monoclinic HfO2 in P21/c, Sn on Hf's site next to interstitial Cu, charge +2, spin 1/2, about C1 symmetry, nucleus: Hf with 7 O at 2.04 to 2.23 Å and 1 Cu at 2.56 Å, 2.56 Å from the atom with the most spin / DD-PBE0 on HSE06 geometries (remark: hardly checked against measurements for such a metal; the isotropic part lacks core polarization) / ¹⁷⁷Hf Fermi contact hyperfine interaction -5.38 MHz / ¹⁷⁷Hf anisotropic hyperfine parameter b (A∥ = a + 2b) -0.31 MHz